* Al3P2Sb (Imm2): GGA-PBE polycrystalline shear modulus in the Voigt-Reuss-Hill approximation 39.67 GPa, modulus of elasticity (Hill average) 99.91 GPa, VRH Poisson's ratio 0.259, Vickers hardness HV from an empirical formula 5.991 GPa, polycrystalline longitudinal sound velocity 6.268 km/s
* RbNbSe3 (Amm2): GGA-PBEsol (remark: doubtful) polycrystalline shear modulus in the Voigt-Reuss-Hill approximation 12.28 GPa, modulus of elasticity (Hill average) 32.91 GPa, VRH Poisson's ratio 0.340, polycrystalline longitudinal sound velocity 3.157 km/s, polycrystalline transverse sound velocity 1.555 km/s, θD from the mean sound velocity 172.9 K